First-principles data

When C6H4O2NCl (chloronitrobenzene) (space group No. 2) is calculated with r2SCAN, the r2SCAN gap without the coupling is 3.16 eV.
When rock-salt TlBr (space group Fm-3m) is calculated with r2SCAN, the r2SCAN gap without the coupling is 2.37 eV. In the lab, TlBr (Pm-3m) shows a band gap of 2.8 eV.
When Cu2S3Si (space group No. 36) is calculated with r2SCAN, the r2SCAN gap without the coupling is 1.54 eV. As measured, Cu2S3Si (phase not stated) has a band gap of 2.56 eV.
We ran r2SCAN on At2HfO7 (space group No. 63) and found that its r2SCAN gap without the coupling is 3.30 eV.
When CdMg5S6 (space group No. 12) is calculated with r2SCAN, the r2SCAN gap without the coupling is 2.65 eV.
We ran r2SCAN on FNTl (space group No. 14) and found that its r2SCAN gap without the coupling is 3.63 eV.
When RbHgBrF2 (space group P21/m) is calculated with r2SCAN, the r2SCAN gap without the coupling is 2.77 eV.
When F6GaIn3 (space group No. 69) is calculated with r2SCAN, the r2SCAN gap without the coupling is 1.36 eV.
We ran r2SCAN on BrLi10N3 (space group No. 187) and found that its r2SCAN gap without the coupling is 1.94 eV.
We ran r2SCAN on C17H16HgO2S2 (space group No. 4) and found that its r2SCAN gap without the coupling is 2.29 eV.
When dolomite-type MgCd(CO3)2 (space group R-3) is calculated with r2SCAN, the r2SCAN gap without the coupling is 4.42 eV.
When C12F10N2 (space group No. 15) is calculated with r2SCAN, the r2SCAN gap without the coupling is 2.02 eV.
When Hf2Pt2GaSb (space group I-42d) is calculated with r2SCAN, the r2SCAN gap without the coupling is 1.11 eV.
When F6GeIn2 (space group No. 225) is calculated with r2SCAN, the r2SCAN gap without the coupling is 3.88 eV.
We ran r2SCAN on Ge2Na4S6Sn (space group No. 5) and found that its r2SCAN gap without the coupling is 2.17 eV. As measured, Ge2Na4S6Sn (monoclinic) has a band gap of 2.06 eV.
When Zr2N2Se (space group Immm) is calculated with r2SCAN, the r2SCAN gap without the coupling is 1.94 eV.